Computed values

monoclinic PdRhSr₆ in C2/m, no. 12
functional: r2SCAN+rVV10
reflectance (450 nm): 43 %
reflectance (550 nm): 58 %
reflectance (633 nm): 59 %
reflectance (650 nm): 58 %

monoclinic La₃Mg₂Ni₄ in C2/m, no. 12
functional: DFT-r2SCAN
reflectance (450 nm): 55 %
reflectance (550 nm): 56 %
reflectance (633 nm): 58 %
reflectance (650 nm): 58 %